According to LAK on r2SCAN geometries, the 18 In atoms in non-crystalline In-Zn oxide of metal composition In:Zn = 1:3 (defect-free, quenched sample 7) (remark: such values missed their lab check, which had only other elements; a learned potential made the glass) has a mean size of the quadrupole coupling C_Q of ¹¹⁵In (over all) of 182 MHz, a mean size of the quadrupole coupling C_Q of ¹¹⁵In (over the 10 bonded to 5 O) of 184 MHz and a mean size of the quadrupole coupling C_Q of ¹¹⁵In (over the 7 bonded to 6 O) of 178 MHz.
At the r2SCAN with semicore states level, the 36 In atoms in amorphous indium gallium zinc oxide with an atomic ratio of In:Ga:Zn = 3:2:1 (defect-free, quenched sample 7) (remark: such values missed their lab check, which had only other elements; a learned potential made the glass) shows a mean size of the quadrupole coupling C_Q of ¹¹⁵In (over all) of 214 MHz, a mean size of the quadrupole coupling C_Q of ¹¹⁵In (over the 13 bonded to 5 O) of 280 MHz and a mean size of the quadrupole coupling C_Q of ¹¹⁵In (over the 22 bonded to 6 O) of 177 MHz.
At the r2SCAN with semicore states level, the 48 In atoms in amorphous In-Ga oxide (In:Ga = 2:1) (defect-free, quenched sample 3) (remark: such values missed their lab check, which had only other elements; a learned potential made the glass) shows a mean size of the quadrupole coupling C_Q of ¹¹⁵In (over all) of 208 MHz, a mean size of the quadrupole coupling C_Q of ¹¹⁵In (over the 17 bonded to 5 O) of 248 MHz and a mean size of the quadrupole coupling C_Q of ¹¹⁵In (over the 30 bonded to 6 O) of 187 MHz.
According to LAK on r2SCAN geometries, the 30 In atoms in amorphous In-Ga-Zn oxide (In:Ga:Zn = 5:1:6) (defect-free, quenched sample 7) (remark: such values missed their lab check, which had only other elements; a learned potential made the glass) has a mean size of the quadrupole coupling C_Q of ¹¹⁵In (over all) of 191 MHz, a mean size of the quadrupole coupling C_Q of ¹¹⁵In (over the 15 bonded to 5 O) of 208 MHz and a mean size of the quadrupole coupling C_Q of ¹¹⁵In (over the 13 bonded to 6 O) of 169 MHz.